Computed values

| crystal | space group | method | computed band gap [eV] |
|---|---|---|---|
| SrLa$_{4}$Si$_{3}$O$_{13}$ | #173 | DFT-r2SCAN | 5.19 |
| CuOF$_{2}$ | #12 | DFT-HSE06 | 3.80 |
| C$_{7}$H$_{6}$ClN$_{5}$ | #14 | DFT-HSE06 | 4.69 |
| Pb$_{2}$MnBr$_{6}$ | #12 | DFT-HSE06 | 3.69 |
| K2Cu2NpS4 | C2/m | DFT-HSE06 | 1.48 |
| Ca$_{2}$HfZrSb$_{4}$ | #10 | DFT-HSE06 | 0.00 |
| Cu2Pd3O8 | C2/m | DFT-HSE06 | 2.11 |
| Ti4NiSi4 | Pnma | DFT-HSE06 | 0.00 |